When 3R-LaCuO2 ((11-20) plane strained biaxially by +1.5%) is calculated with r2SCAN0, the computed Eg (direct) is 5.093 eV. We ran HSE06+D3 on monoclinic C4H4O2 in P2_1, no. 4 ((001) plane strained biaxially by +1%) and found that its distance from carbon to the furthest atom in its first coordination sphere is 1.429 angstrom and its out-of-plane strain normal to (001) is -0.910 %. We ran MACE-MPA-0 (machine-learned potential) on orthorhombic La2Pt3Ag3 in Amm2, no. 38 and found that its min. optical phonon freq. at Γ (imag. as negative) is 50.29 cm^-1. We ran MACE-MPA-0 (machine-learned potential) on monoclinic Y3Co2Si3 in C2/m, no. 12 and found that its B0 is 83 GPa.